Relaxed structures from a DFT study of these cases:
- an O vacancy with added H near the interface of amorphous HfO2 on amorphous SiO2
- an O vacancy near the interface of amorphous HfO2 on amorphous SiO2

They can include metastable forms and reference structures, such as a clean host or a free molecule. Learned potentials proposed many of the starting structures, and made any amorphous part.

A periodic cell (HHf40O149Si35, charge +1), relaxed in r2SCAN:
225
Lattice="11 0 0 0 11 0 0 0 24.3671" pbc="T T T"
O 7.021 3.686 0.087
Hf 8.027 7.357 0.123
Si 7.974 2.365 0.184
Hf 3.281 10.76 0.221
O 0.759 8.697 0.51
O 1.175 3.262 0.569
O 7.008 1.25 0.939
Hf 4.322 7.611 0.888
O 9.3 2.797 1.063
Hf 10.594 4.636 1.133
O 6.239 8.02 1.226
O 1.589 0.259 1.277
Hf 10.788 10.338 1.311
O 9.026 8.711 1.398
O 8.715 5.821 1.454
Hf 7.255 10.085 1.477
O 3.962 0.89 1.864
O 3.399 9.272 1.878
O 9.028 0.146 1.98
Hf 2.205 2.102 2.069
O 0.648 5.888 2.284
O 4.183 3.381 2.503
O 3.448 6.71 2.469
Hf 5.656 1.958 2.676
O 5.821 10.798 2.919
O 0.194 1.496 2.965
O 7.38 3.018 2.966
O 0.209 9.127 2.977
Hf 9.255 1.897 3.093
O 9.822 4.141 3.22
Hf 7.9 4.975 3.167
Hf 1.647 7.643 3.212
O 7.554 9.172 3.315
O 1.587 3.516 3.416
Hf 9.342 8.302 3.422
Hf 3.712 10.464 3.494
Hf 4.004 5.079 3.646
O 5.979 5.51 3.606
O 2.556 1.026 3.933
Hf 0.396 5.005 4.325
O 8.339 6.674 4.296
O 8.197 0.616 4.37
O 10.926 7.116 4.42
O 2.759 8.771 4.476
O 5.4 1.703 4.63
O 2.203 6.002 4.593
Hf 6.672 10.15 4.844
Hf 1.131 2.01 4.991
O 10.004 2.357 5.191
O 4.679 10.213 5.22
O 3.912 3.909 5.324
O 9.305 9.104 5.332
O 7.634 4.436 5.431
O 6.162 8.216 5.437
O 4.502 6.319 5.564
Hf 6.565 6.26 5.639
O 0.303 0.195 5.704
O 1.294 3.899 5.832
O 10.191 5.308 6.038
Hf 9.222 0.367 6.084
Hf 4.14 8.396 6.114
Hf 9.863 7.321 6.234
Hf 4.491 2.223 6.324
O 2.465 1.665 6.62
Hf 9.066 3.649 6.555
Hf 2.784 5.192 6.565
O 7.322 10.666 6.704
O 8.061 6.801 7.042
O 0.487 8.082 7.139
O 8.399 1.855 7.171
Hf 0.84 10.123 7.257
O 2.79 9.74 7.351
O 4.924 0.589 7.533
O 3.199 7.051 7.462
O 5.948 2.914 7.602
O 9.832 10.383 7.813
O 3.451 3.739 7.947
O 5.111 8.8 7.885
O 1.287 5.55 8.018
O 0.056 3.066 8.056
O 5.851 5.803 8.091
Hf 6.807 0.985 8.223
Hf 1.884 2.282 8.482
O 8.836 4.275 8.495
O 0.95 0.494 8.734
Hf 1.7 7.462 8.78
Hf 7.821 6.075 8.941
Hf 4.032 10.368 8.928
Hf 5.151 4.059 9.212
Hf 10.861 4.684 9.207
O 9.83 6.556 9.211
Hf 4.944 7.424 9.311
O 3.383 1.32 9.498
O 0.462 8.987 9.603
O 6.115 10.498 9.617
O 8.495 1.167 9.67
O 3.212 8.521 9.664
O 6.972 7.653 9.789
Hf 10.157 10.868 9.779
O 3.848 5.82 9.916
O 6.026 2.235 10.056
O 6.906 4.663 10.189
O 1.427 3.585 10.331
O 1.103 6.302 10.482
Hf 8.035 2.965 10.559
O 9.107 9.325 10.675
O 9.874 3.8 10.913
Hf 10.429 7.71 10.883
O 4.033 3.655 11.021
Hf 7.086 9.383 11.002
O 10.929 0.983 11.22
Hf 4.395 1.674 11.306
O 5.137 8.378 11.277
O 3.909 10.643 11.275
Hf 2.667 5.149 11.385
O 8.967 6.654 11.84
Hf 0.296 2.747 11.876
Si 4.192 9.347 12.202
O 7.388 10.902 12.191
O 7.956 2.445 12.422
O 2.564 2.027 12.51
O 0.363 7.851 12.588
O 5.525 1.628 12.907
O 3.471 5.982 12.986
O 7.248 8.19 12.956
O 2.91 8.763 12.986
Si 7.083 1.22 13.062
H 2.937 2.736 13.063
O 1.063 4.278 13.095
Si 8.382 7.029 13.277
O 5.234 9.761 13.409
O 1.537 10.804 13.741
Si 1.437 1.394 13.931
O 7.715 5.8 14.082
Si 0.032 7.587 14.136
Si 6.187 8.692 14.145
O 9.647 4.08 14.26
O 9.425 7.771 14.279
Si 2.162 9.43 14.28
Si 4.304 6.094 14.367
O 5.366 7.343 14.449
Si 0.216 4.559 14.492
O 5.003 4.629 14.542
O 7.514 0.951 14.595
O 0.38 6.131 14.702
O 2.583 1.854 15.006
O 0.959 8.603 14.96
Si 8.369 4.708 15.098
O 7.111 9.403 15.265
O 3.247 9.654 15.439
O 7.161 3.768 15.662
O 3.451 6.325 15.742
Si 7.754 10.852 15.738
O 0.656 3.85 15.861
Si 5.542 3.877 15.885
O 4.864 2.419 16.128
O 9.323 10.898 16.183
Si 3.342 1.946 16.435
O 9.082 5.403 16.369
O 0.36 1.42 16.877
Si 3.397 9.991 17.005
O 7.012 0.253 17.107
O 3.15 0.563 17.228
Si 0.907 2.947 17.175
O 5.023 4.765 17.156
Si 4.157 6.149 17.206
Si 10.047 0.631 17.449
O 2.514 2.992 17.361
O 4.923 9.795 17.372
O 5.256 7.286 17.53
Si 8.917 5.683 17.949
O 2.493 9.017 17.908
Si 6.207 10.317 18.131
O 9.178 1.785 18.213
O 7.586 6.494 18.189
O 3.03 6.391 18.345
O 0.175 3.443 18.531
O 10.178 6.531 18.477
Si 6.424 7.459 18.632
O 6.994 8.973 18.575
O 10.377 10.536 18.594
O 8.716 4.302 18.75
Si 2.609 7.831 19.013
Si 9.682 3.069 19.077
O 5.898 0.187 19.444
O 1.188 7.652 19.694
Si 10.659 7.22 19.853
O 5.93 7.054 20.124
Si 9.851 10.175 20.092
O 3.67 8.318 20.155
O 9.826 8.567 20.22
O 8.367 10.746 20.371
Si 6.947 0.466 20.634
O 9.618 2.817 20.685
O 7.137 2.054 20.77
O 10.482 6.15 21.067
Si 4.717 7.509 21.1
O 10.854 10.878 21.16
Si 8.286 2.809 21.619
O 3.901 6.25 21.7
O 7.754 4.286 21.992
O 6.279 10.921 21.99
O 5.373 8.453 22.268
Si 0.389 0.328 22.608
O 0.949 1.867 22.586
Si 10.657 6.572 22.627
O 1.022 7.51 22.571
O 5.165 4.205 22.697
O 2.555 4.108 22.783
Si 3.842 5.128 22.883
O 1.699 10.288 22.933
O 8.478 2.012 23.036
Si 6.102 9.706 23.004
O 9.407 7.433 23.122
Si 6.659 4.613 23.153
Si 1.931 2.795 23.506
Si 1.573 8.677 23.507
O 6.759 6.149 23.561
O 10.784 5.339 23.682
O 10.402 0.022 23.821
O 3.161 8.624 23.841
O 7.484 9.338 23.776
O 3.059 1.787 24.099
O 3.9 5.927 24.281
O 5.236 10.249 24.286

A periodic cell (HHf40O149Si35, charge +1), relaxed in r2SCAN:
225
Lattice="11 0 0 0 11 0 0 0 24.3671" pbc="T T T"
O 6.951 3.699 0.104
Hf 8.011 7.364 0.138
Si 7.928 2.393 0.199
Hf 3.256 10.783 0.194
O 0.721 8.725 0.488
O 1.155 3.268 0.555
Hf 4.314 7.647 0.868
O 6.976 1.268 0.952
O 9.267 2.827 1.053
Hf 10.59 4.649 1.138
O 6.233 8.041 1.24
O 1.582 0.28 1.25
Hf 10.774 10.369 1.303
O 9.018 8.729 1.391
O 8.714 5.841 1.464
Hf 7.245 10.094 1.481
O 3.959 0.907 1.833
O 3.357 9.28 1.87
O 9.013 0.173 1.964
Hf 2.206 2.12 2.043
O 0.663 5.906 2.269
O 4.192 3.405 2.485
O 3.474 6.737 2.461
Hf 5.657 1.978 2.647
O 0.191 1.507 2.933
O 5.812 10.8 2.906
O 7.38 3.038 2.968
O 0.215 9.149 2.956
Hf 9.252 1.917 3.084
O 9.838 4.154 3.213
Hf 7.913 4.995 3.189
Hf 1.664 7.67 3.187
O 7.568 9.194 3.319
O 1.584 3.524 3.392
Hf 9.353 8.315 3.411
Hf 3.721 10.48 3.471
Hf 4.04 5.108 3.636
O 6.005 5.533 3.615
O 2.565 1.043 3.903
Hf 0.422 5.025 4.311
O 8.375 6.692 4.31
O 8.206 0.636 4.362
O 10.961 7.138 4.401
O 2.759 8.792 4.47
O 5.42 1.694 4.601
O 2.231 6.013 4.578
Hf 6.676 10.169 4.843
Hf 1.143 2.032 4.958
O 10.02 2.376 5.176
O 4.682 10.226 5.205
O 3.928 3.905 5.293
O 9.34 9.122 5.313
O 7.665 4.455 5.435
O 6.18 8.223 5.426
O 0.315 0.215 5.643
O 4.525 6.319 5.55
Hf 6.596 6.271 5.692
O 1.319 3.902 5.817
O 10.224 5.323 6.016
Hf 9.237 0.378 6.068
Hf 4.155 8.402 6.084
Hf 9.907 7.345 6.212
Hf 4.52 2.221 6.285
Hf 9.102 3.668 6.548
Hf 2.82 5.194 6.548
O 2.483 1.645 6.59
O 7.353 10.682 6.69
O 8.133 6.834 7.05
O 0.526 8.125 7.124
O 8.456 1.866 7.183
Hf 0.901 10.166 7.182
O 2.828 9.73 7.342
O 4.95 0.616 7.528
O 6.004 2.922 7.518
O 3.263 7.051 7.457
O 5.153 8.839 7.828
O 9.891 10.363 7.775
O 3.501 3.73 7.917
O 1.322 5.571 7.98
O 5.958 5.811 8.003
O 0.129 3.066 8.083
Hf 6.841 1.016 8.232
Hf 1.946 2.277 8.445
O 8.919 4.291 8.489
O 1.002 0.479 8.704
Hf 1.738 7.497 8.739
Hf 7.898 6.086 8.948
Hf 4.079 10.395 8.924
Hf 5.265 4.017 9.153
Hf 10.935 4.68 9.228
O 9.907 6.561 9.22
Hf 5.018 7.455 9.224
O 3.423 1.343 9.499
O 3.269 8.518 9.637
O 6.154 10.489 9.58
O 8.548 1.132 9.666
O 7.023 7.683 9.724
O 0.5 8.977 9.659
Hf 10.201 10.811 9.733
O 3.987 5.823 9.834
O 6.118 2.242 9.983
O 6.981 4.665 10.157
O 1.505 3.639 10.361
O 1.201 6.306 10.414
Hf 8.096 2.939 10.562
O 9.162 9.304 10.704
O 4.145 3.671 10.928
O 9.96 3.777 10.946
Hf 10.478 7.66 10.886
Hf 7.127 9.392 10.967
O 10.922 0.97 11.173
Hf 2.816 5.165 11.232
O 5.186 8.372 11.22
O 3.92 10.628 11.22
Hf 4.225 1.708 11.401
O 8.901 6.652 11.744
Hf 0.399 2.637 11.88
Si 4.193 9.313 12.12
O 7.368 10.891 12.187
O 2.446 2.043 12.358
O 7.955 2.434 12.427
O 0.414 7.438 12.599
O 5.5 1.625 12.879
O 7.228 8.197 12.917
O 2.902 8.672 12.868
Si 7.054 1.216 13.041
O 3.421 5.857 12.995
Si 8.341 7.012 13.194
O 5.171 9.731 13.38
O 1.016 4.179 13.572
Si 1.674 1.41 13.79
H 1.874 3.863 13.923
O 2.2 10.893 13.904
O 7.663 5.782 13.997
Si 0.017 7.542 14.141
Si 6.142 8.662 14.094
O 9.409 7.743 14.181
Si 2.301 9.34 14.241
Si 4.292 6.039 14.35
O 5.345 7.288 14.351
O 7.453 0.939 14.585
O 9.582 4.152 14.556
O 5.004 4.593 14.57
O 0.869 8.772 14.728
O 2.55 2.26 14.914
Si 0.085 4.633 14.923
O 0.333 6.209 15.007
Si 8.231 4.839 15.19
O 7.035 9.373 15.239
O 3.312 9.133 15.482
O 3.475 6.293 15.746
Si 7.643 10.832 15.727
O 7.116 3.818 15.767
Si 5.494 3.852 15.933
O 4.873 2.369 16.12
O 9.191 10.864 16.235
Si 3.328 1.932 16.304
O 0.552 3.929 16.268
O 8.769 5.752 16.41
O 3.115 0.404 16.712
O 0.3 1.341 16.907
Si 3.343 9.84 16.934
O 6.801 0.221 17.044
O 4.907 4.685 17.209
Si 4.221 6.166 17.2
Si 0.922 2.79 17.368
O 5.503 7.138 17.402
Si 9.978 0.56 17.479
O 2.532 2.763 17.452
O 4.773 9.666 17.595
O 2.324 9.106 17.946
Si 8.909 5.727 18.019
Si 6.137 10.264 18.144
O 9.137 1.698 18.295
O 3.162 6.572 18.35
O 10.233 6.524 18.461
O 7.03 8.957 18.502
O 8.88 4.221 18.552
O 10.316 10.445 18.598
O 7.674 6.435 18.708
Si 6.461 7.447 18.675
O 0.277 3.162 18.797
Si 2.569 7.933 19.047
Si 9.696 2.979 19.134
O 5.885 0.135 19.464
O 1.184 7.594 19.727
Si 10.651 7.194 19.871
O 5.753 7.181 20.096
Si 9.814 10.137 20.114
O 3.542 8.468 20.245
O 9.816 8.531 20.262
O 8.331 10.703 20.42
Si 6.916 0.442 20.656
O 9.524 2.852 20.736
O 7.077 2.035 20.77
O 10.457 6.117 21.074
Si 4.595 7.599 21.129
O 10.821 10.888 21.145
Si 8.186 2.819 21.642
O 3.806 6.306 21.695
O 7.654 4.296 22.003
O 6.227 10.927 22.013
O 5.322 8.461 22.317
Si 0.358 0.347 22.592
O 0.917 1.886 22.562
Si 10.627 6.571 22.627
O 0.98 7.526 22.562
O 5.091 4.256 22.703
O 2.495 4.141 22.766
Si 3.766 5.179 22.875
O 1.667 10.308 22.909
Si 6.076 9.711 23.03
O 8.396 2.021 23.05
O 9.365 7.419 23.11
Si 6.582 4.64 23.18
Si 1.898 2.813 23.483
Si 1.536 8.699 23.489
O 6.705 6.168 23.603
O 10.768 5.348 23.687
O 10.377 0.051 23.811
O 3.125 8.657 23.827
O 7.469 9.348 23.776
O 3.039 1.807 24.061
O 3.828 5.973 24.273
O 5.218 10.241 24.322

A periodic cell (HHf40O149Si35, charge +3), relaxed in HSE06:
225
Lattice="11 0 0 0 11 0 0 0 24.3671" pbc="T T T"
O 6.959 3.674 0.129
Hf 8.02 7.343 0.134
Si 7.949 2.38 0.202
Hf 3.257 10.737 0.192
O 0.769 8.667 0.473
O 1.167 3.24 0.55
Hf 4.348 7.61 0.853
O 7.002 1.243 0.953
O 9.281 2.811 1.072
Hf 10.606 4.621 1.102
Hf 10.776 10.295 1.227
O 1.57 0.24 1.254
O 6.257 8.034 1.271
O 8.742 5.8 1.443
O 9.027 8.704 1.393
Hf 7.249 10.055 1.472
O 3.954 0.863 1.842
O 3.342 9.228 1.86
O 9.052 0.139 1.951
Hf 2.208 2.076 2.027
O 0.685 5.863 2.261
O 3.495 6.693 2.449
O 4.224 3.368 2.489
Hf 5.668 1.934 2.616
O 0.231 9.119 2.925
O 5.801 10.762 2.89
O 0.212 1.499 2.984
O 7.388 3.002 2.964
Hf 9.264 1.876 3.059
Hf 7.937 4.946 3.135
Hf 1.672 7.636 3.129
O 9.85 4.122 3.211
O 7.595 9.209 3.333
O 1.621 3.49 3.397
Hf 9.375 8.328 3.404
Hf 3.7 10.434 3.454
Hf 4.055 5.07 3.608
O 6.028 5.52 3.585
O 2.567 1 3.906
Hf 0.445 4.986 4.266
O 8.376 6.685 4.272
O 8.211 0.614 4.362
O 10.973 7.108 4.369
O 2.771 8.724 4.443
O 5.464 1.633 4.592
O 2.253 5.963 4.571
Hf 6.642 10.186 4.808
Hf 1.128 1.975 4.932
O 10.008 2.314 5.179
O 4.642 10.195 5.204
O 3.957 3.885 5.308
O 9.387 9.106 5.331
O 7.663 4.442 5.41
O 6.157 8.233 5.388
O 4.56 6.287 5.55
Hf 6.628 6.292 5.559
O 0.318 0.194 5.801
O 1.323 3.845 5.822
O 10.236 5.277 5.964
Hf 4.137 8.344 6.03
Hf 9.232 0.352 6.053
Hf 4.542 2.18 6.235
Hf 9.91 7.292 6.159
Hf 9.095 3.645 6.499
Hf 2.799 5.158 6.504
O 2.514 1.609 6.568
O 7.337 10.676 6.665
O 8.124 6.796 7.02
O 8.482 1.835 7.224
O 0.475 8.065 7.161
Hf 0.812 10.096 7.342
O 3.166 7.024 7.384
O 2.753 9.713 7.381
O 4.958 0.592 7.534
O 6 2.89 7.516
O 5.113 8.754 7.823
O 3.493 3.711 7.933
O 9.777 10.355 7.873
O 1.301 5.506 8.043
O 0.128 3.042 8.104
O 5.931 5.793 8.105
Hf 6.856 0.965 8.19
Hf 1.935 2.281 8.337
O 8.977 4.346 8.403
O 0.885 0.539 8.835
Hf 1.733 7.428 8.751
Hf 4.079 10.281 8.844
Hf 7.91 6.048 8.897
Hf 5.256 4.041 9.085
Hf 10.901 4.648 9.241
O 9.878 6.511 9.316
Hf 5.05 7.411 9.274
O 3.349 1.245 9.458
O 6.178 10.417 9.527
O 3.283 8.44 9.646
O 0.469 8.993 9.588
Hf 10.121 10.851 9.745
O 8.528 1.141 9.817
O 7.06 7.649 9.78
O 3.984 5.795 9.853
O 6.062 2.159 9.955
O 7.042 4.548 10.133
O 1.508 3.612 10.372
O 1.192 6.291 10.503
Hf 7.942 2.86 10.802
O 9.129 9.374 10.78
O 4.144 3.595 10.876
Hf 10.46 7.717 10.899
O 9.929 3.43 10.965
Hf 7.094 9.377 10.984
Hf 4.397 1.622 11.066
O 3.964 10.557 11.215
Hf 2.83 5.139 11.267
O 5.224 8.325 11.269
O 10.896 0.699 11.661
Hf 0.577 2.643 11.853
O 9.027 6.694 11.928
O 6.854 0.05 12.086
Si 4.233 9.268 12.16
H 0.229 0.032 12.274
O 2.575 1.912 12.289
O 7.168 2.517 12.576
O 0.419 7.938 12.554
O 3.488 5.791 12.989
O 7.316 8.282 13.019
O 2.978 8.631 12.959
Si 6.555 1.151 13.209
O 4.838 1.365 13.22
O 0.806 3.824 13.339
Si 8.449 7.11 13.355
O 5.181 9.676 13.452
Si 3.19 1.328 13.68
O 2.442 10.924 13.906
Si 0.13 7.628 14.101
O 7.732 5.919 14.169
Si 6.152 8.61 14.179
O 5.367 7.226 14.344
O 9.536 7.844 14.315
Si 2.467 9.347 14.345
Si 4.3 5.984 14.381
O 9.516 4.088 14.451
O 0.434 6.093 14.517
O 7.136 0.837 14.646
Si 0.086 4.52 14.643
O 5.014 4.557 14.678
O 1.053 8.741 14.836
O 2.934 2.272 14.921
Si 8.312 4.847 15.247
O 6.99 9.32 15.365
O 3.45 9.246 15.612
O 3.427 6.318 15.713
Si 7.539 10.805 15.83
O 7.15 3.928 15.897
O 0.588 3.933 16.034
Si 5.537 3.952 16.103
O 9.104 0.006 16.201
O 4.96 2.468 16.436
O 9.095 5.607 16.422
Si 3.404 2.027 16.477
O 3.079 0.503 16.813
O 0.23 1.433 16.878
O 6.752 0.227 17.149
Si 3.317 9.941 17.076
Si 4.101 6.271 17.205
Si 0.842 2.907 17.256
O 4.917 4.863 17.289
O 2.451 2.892 17.431
O 5.257 7.378 17.433
Si 9.901 0.686 17.467
O 4.669 9.85 17.867
Si 8.897 5.791 18.012
O 2.256 9.147 17.981
O 9.08 1.851 18.259
O 7.532 6.537 18.251
O 2.974 6.578 18.31
Si 6.087 10.36 18.319
O 10.139 6.657 18.517
O 0.17 3.381 18.639
Si 6.356 7.512 18.622
O 6.933 9.025 18.645
O 10.209 10.555 18.575
O 8.746 4.38 18.756
Si 9.643 3.112 19.127
Si 2.501 7.952 19.065
O 5.897 0.292 19.59
O 1.126 7.695 19.791
Si 10.596 7.29 19.918
O 5.784 7.074 20.065
Si 9.799 10.227 20.115
O 3.568 8.4 20.211
O 9.764 8.628 20.292
O 8.354 10.832 20.491
O 9.576 2.887 20.73
Si 6.944 0.557 20.767
O 7.097 2.146 20.873
O 10.409 6.171 21.077
Si 4.635 7.552 21.093
O 10.891 10.92 21.094
Si 8.271 2.888 21.683
O 3.852 6.283 21.708
O 7.758 4.359 22.09
O 6.271 10.989 22.108
O 5.369 8.48 22.232
Si 0.409 0.324 22.557
O 0.975 1.855 22.562
Si 10.643 6.556 22.631
O 1.012 7.477 22.56
O 5.142 4.233 22.693
O 2.548 4.104 22.777
Si 3.813 5.147 22.872
O 1.701 10.266 22.902
Si 6.088 9.7 23.02
O 8.479 2.053 23.072
Si 6.611 4.633 23.209
O 9.406 7.411 23.158
Si 1.934 2.788 23.487
Si 1.577 8.652 23.466
O 10.787 5.311 23.662
O 6.679 6.157 23.66
O 10.409 0.001 23.755
O 3.161 8.616 23.814
O 7.469 9.313 23.782
O 3.047 1.781 24.114
O 3.865 5.935 24.276
O 5.215 10.179 24.325

A periodic cell (HHf40O149Si35, charge +3), relaxed in HSE06:
225
Lattice="11 0 0 0 11 0 0 0 24.3671" pbc="T T T"
Si 7.901 2.401 0.145
O 6.9 3.686 0.082
Hf 7.978 7.364 0.096
Hf 3.206 10.775 0.17
O 0.702 8.691 0.435
O 1.105 3.259 0.54
Hf 4.306 7.656 0.832
O 6.97 1.266 0.927
O 9.236 2.835 1.008
Hf 10.572 4.664 1.077
O 1.522 0.271 1.229
O 6.22 8.062 1.246
Hf 10.733 10.316 1.187
O 8.707 5.823 1.395
O 8.989 8.724 1.375
Hf 7.224 10.083 1.458
O 3.92 0.895 1.811
O 9.028 0.173 1.933
O 3.284 9.256 1.856
Hf 2.174 2.109 2.001
O 0.66 5.909 2.24
O 3.478 6.741 2.444
O 4.221 3.404 2.462
Hf 5.651 1.967 2.579
O 7.367 3.039 2.928
O 0.211 9.163 2.898
O 5.769 10.795 2.87
O 0.197 1.577 2.96
Hf 9.245 1.921 3.021
Hf 7.909 4.985 3.089
Hf 1.664 7.692 3.119
O 9.829 4.162 3.166
O 7.579 9.266 3.326
O 1.634 3.545 3.375
Hf 9.359 8.377 3.394
Hf 3.679 10.471 3.439
O 6.01 5.571 3.539
Hf 4.045 5.108 3.576
O 2.551 1.042 3.873
Hf 0.437 5.033 4.235
O 8.354 6.727 4.223
O 8.21 0.672 4.347
O 10.971 7.161 4.355
O 2.754 8.772 4.45
O 5.487 1.658 4.572
O 2.246 6.005 4.563
Hf 6.63 10.263 4.793
Hf 1.125 2.041 4.901
O 9.999 2.394 5.167
O 4.624 10.254 5.197
O 3.972 3.92 5.29
O 9.377 9.14 5.325
O 7.611 4.488 5.367
O 6.158 8.299 5.377
O 4.561 6.342 5.506
Hf 6.633 6.354 5.521
O 0.304 0.263 5.716
O 1.322 3.883 5.813
O 10.211 5.318 5.89
Hf 4.152 8.398 6.03
Hf 9.228 0.437 6.056
Hf 9.921 7.343 6.148
Hf 4.572 2.216 6.212
Hf 9.05 3.723 6.447
O 2.536 1.625 6.523
Hf 2.829 5.208 6.471
O 7.336 10.747 6.652
O 8.137 6.817 6.997
O 0.461 8.166 7.139
O 8.478 1.92 7.215
Hf 0.802 10.192 7.265
O 3.313 7.023 7.449
O 2.73 9.648 7.438
O 6.001 2.929 7.523
O 4.941 0.649 7.551
O 5.143 8.847 7.797
O 3.49 3.774 7.941
O 1.275 5.673 7.873
O 9.834 10.489 7.865
O 5.982 5.813 8.096
Hf 6.872 1.006 8.193
Hf 2.01 2.265 8.313
O 0.253 3.086 8.266
O 9.124 4.455 8.338
Hf 1.8 7.604 8.669
O 0.992 0.531 8.778
Hf 7.96 6.059 8.891
Hf 4.106 10.331 8.875
Hf 5.268 4.089 9.102
Hf 0.053 4.82 9.165
Hf 5.104 7.459 9.216
O 9.921 6.623 9.312
O 3.371 1.307 9.514
O 6.216 10.45 9.514
O 7.115 7.689 9.728
O 3.35 8.496 9.67
O 0.513 9.068 9.659
O 8.483 1.172 9.781
Hf 10.24 10.915 9.83
O 4.119 5.837 9.899
O 6.033 2.186 9.99
O 7.113 4.505 10.081
O 1.305 6.408 10.316
O 1.458 3.834 10.559
Hf 7.886 2.778 10.837
O 9.207 9.39 10.838
O 4.118 3.659 10.902
Hf 10.539 7.731 10.906
Hf 7.161 9.399 10.948
Hf 4.385 1.696 11.133
O 9.784 3.806 11.216
O 5.287 8.356 11.22
O 4.035 10.606 11.206
Hf 2.873 5.274 11.278
O 10.749 1.084 11.38
H 9.58 4.653 11.669
O 9.036 6.543 11.803
Hf 0.648 2.669 11.971
O 6.902 0.01 12.132
Si 4.277 9.278 12.109
O 2.588 1.955 12.377
O 0.545 7.337 12.541
O 7.098 2.482 12.609
O 2.966 8.655 12.825
O 7.343 8.169 12.928
O 3.478 5.789 13.076
Si 8.456 6.971 13.236
Si 6.548 1.093 13.257
O 4.834 1.308 13.267
O 5.207 9.598 13.441
O 0.644 3.677 13.616
Si 3.194 1.295 13.747
O 2.447 10.896 13.913
O 7.767 5.754 14.037
Si 0.169 7.409 14.097
Si 6.214 8.53 14.115
O 9.571 7.695 14.159
Si 2.424 9.3 14.236
O 5.444 7.149 14.344
Si 4.338 5.945 14.449
O 0.993 8.692 14.647
O 7.132 0.794 14.695
O 4.998 4.488 14.731
O 0.461 6.007 14.844
O 9.524 4.107 14.946
O 2.957 2.203 15.018
Si 0.113 4.426 14.957
O 7.092 9.24 15.269
Si 8.228 4.954 15.386
O 3.376 9.089 15.51
O 3.557 6.32 15.824
Si 7.615 10.707 15.802
O 7.116 3.971 16.012
O 9.185 10.938 16.128
Si 5.516 3.861 16.152
O 0.726 3.86 16.315
O 5.068 2.326 16.417
Si 3.521 1.884 16.529
O 8.645 6.048 16.488
O 3.318 0.334 16.783
O 0.336 1.285 16.906
Si 3.416 9.76 16.981
O 6.875 0.004 17.18
Si 4.223 6.154 17.31
Si 9.959 0.578 17.428
Si 0.983 2.706 17.416
O 4.773 4.629 17.368
O 5.595 6.982 17.539
O 2.587 2.64 17.582
O 4.829 9.464 17.633
O 2.331 9.125 17.974
Si 8.951 5.831 18.061
O 9.133 1.738 18.218
Si 6.142 10.092 18.271
O 9.087 4.272 18.353
O 3.144 6.617 18.404
O 10.253 6.68 18.445
O 10.196 10.433 18.54
O 7.018 8.818 18.731
O 0.326 3.052 18.844
Si 6.489 7.291 18.856
O 7.737 6.323 18.96
Si 9.72 2.997 19.067
Si 2.567 7.974 19.099
O 5.819 0.053 19.508
O 1.183 7.685 19.79
Si 10.65 7.281 19.885
Si 9.764 10.184 20.086
O 5.702 7.012 20.223
O 3.576 8.489 20.272
O 9.801 8.593 20.309
O 8.296 10.76 20.429
O 9.418 2.923 20.649
Si 6.858 0.449 20.668
O 6.984 2.046 20.752
O 10.429 6.15 21.032
O 10.814 10.954 21.059
Si 4.555 7.573 21.185
Si 8.108 2.85 21.584
O 3.692 6.34 21.758
O 7.575 4.315 21.98
O 6.194 10.941 22.041
O 5.306 8.446 22.351
Si 0.339 0.351 22.521
O 0.9 1.885 22.538
O 0.954 7.519 22.527
Si 10.604 6.57 22.586
O 5.029 4.273 22.7
O 2.446 4.143 22.781
Si 3.705 5.183 22.898
O 1.637 10.301 22.869
O 8.36 2.054 22.994
Si 6.041 9.716 23.035
O 9.342 7.403 23.095
Si 6.521 4.642 23.168
Si 1.518 8.69 23.435
Si 1.855 2.81 23.469
O 10.759 5.344 23.636
O 6.65 6.16 23.628
O 10.344 0.029 23.723
O 3.097 8.665 23.805
O 7.439 9.356 23.775
O 2.984 1.812 24.085
O 3.793 5.963 24.305
O 5.174 10.225 24.33
